Computed values

According to PBEsol, the band of the bend of OH bonded to Ru and Si (one mode per cell) at the reacting site before the step O-Ru(C5H5)* + H2O + H2O → O-Ru(OH)* + CpH + H2O (earlier: RuCp2 binds at O-H and loses Cp as CpH) on α-cristobalite SiO2(101) with 4.9 single silanols per nm² (1.6 nm² cell) (remark: such values missed their lab check in r2SCAN+rVV10) has a harmonic wavenumber of 939 cm-1.